DFT results

When a Sb dopant on a S site (Sb_S) (site 5 of 5) in Cd4Zn2S5Te [P1] (1 in 10) is calculated with r2SCAN+D4 (remark: doubtful), the net μ_spin per cell is 0.333 μB and the largest single-site spin moment (m_max) is 0.079 μB.

We ran TASK on Cd substituting for Fe in Bi2FeAlO6 [R-3] (1 in 4) (remark: not the ground state) and found that its net μ_spin per cell is 14 μB and its largest single-site spin moment (m_max) is 4.097 μB.

We ran PBEsol on a neutral vacancy on the Au sublattice (V_Au) in Rb3K2AuBi2 [R-3m] (32-atom cell) and found that its net μ_spin per cell is 0.988 μB and its largest single-site spin moment (m_max) is 0.104 μB.

We ran optB88-vdW on a S dopant on a Cl site (S_Cl) (2-fold site) in TaOCl2Br [C2/m] (1 in 12) and found that its net μ_spin per cell is 1.002 μB and its largest single-site spin moment (m_max) is 0.513 μB.

When a La dopant on a Hf site (La_Hf) (site 1 of 2) in HfSnS4 [P3m1] (1 in 6) is calculated with rVV10 (remark: doubtful), the net μ_spin per cell is 0.375 μB and the largest single-site spin moment (m_max) is 0.089 μB.

We ran r2SCAN+rVV10 on a neutral O interstitial (O_i) in nickel metavanadate [C2/c] (36-atom cell) and found that its net μ_spin per cell is 8 μB and its largest single-site spin moment (m_max) is 1.686 μB.

When a Ni dopant on an In site (Ni_In) in hexagonal InGaO3 [P6_3/mmc] (1 in 6) is calculated with HSE06, the net μ_spin per cell is 1 μB and the largest single-site spin moment (m_max) is 1.006 μB.

We ran vdW-DF-cx on a Hg dopant on a Na site (Hg_Na) in Cs2NaLi3As2 [Pm] (1 in 4) (remark: doubtful) and found that its net μ_spin per cell is 0.000 μB and its largest single-site spin moment (m_max) is 0.000 μB.

We ran rMS-RPBEl on Cl substituting for Te (site 3 of 3) in Hg5SSeTe3 [Cm] (1 in 9) (remark: doubtful: the moment doesn't fit the electron count, so bands are partly filled on this k-mesh) and found that its net μ_spin per cell is 0.554 μB and its largest single-site spin moment (m_max) is 0.045 μB.

When a neutral vacancy on the P sublattice (V_P) (next to 4 B) in AlB2P2As [P2_1] (48-atom cell) is calculated with BEEF-vdW, the net μ_spin per cell is 1 μB and the largest single-site spin moment (m_max) is 0.298 μB.

When Cl substituting for O (next to 1 Cr) in CrIn2SbO8 [Cmmm] (1 in 16) is calculated with SCAN+rVV10, the net μ_spin per cell is 3 μB and the largest single-site spin moment (m_max) is 1.995 μB.

When a Te dopant on a Cu site (Te_Cu) in chalcopyrite copper aluminum disulfide [I-42d] (1 in 8) is calculated with r2SCAN, the net μ_spin per cell is 0.996 μB and the largest single-site spin moment (m_max) is 0.300 μB.

When a neutral vacancy on the Sb sublattice (V_Sb) in NaLi2Sb [Fm-3m] (32-atom cell) is calculated with optB86b-vdW (remark: doubtful: the moment doesn't fit the electron count, so bands are partly filled on this k-mesh), the net μ_spin per cell is 0.777 μB and the largest single-site spin moment (m_max) is 0.012 μB.

We ran PBEsol on an As dopant on a Se site (As_Se) (site 1 of 2) in FrCrSe2 [R3m] (1 in 14) and found that its net μ_spin per cell is 20 μB and its largest single-site spin moment (m_max) is 3.006 μB.

We ran LDA on a Ni dopant on a Zn site (Ni_Zn) (next to 4 Ir and 4 Zn) in TaIrZn2 [F-43m] (1 in 16) (remark: doubtful) and found that its net μ_spin per cell is 0.004 μB and its largest single-site spin moment (m_max) is 0.001 μB.

When a neutral vacancy on the Rb sublattice (V_Rb) (11-fold site) in Rb2CoI4 [P2_1/m] (28-atom cell) is calculated with PBEsol+SOC (remark: doubtful: the moment doesn't fit the electron count, so bands are partly filled on this k-mesh), the net μ_spin per cell is 12.78 μB, the largest single-site spin moment (m_max) is 2.324 μB and the largest absolute orbital contribution to an atom's magnetic moment is 0.196 μB.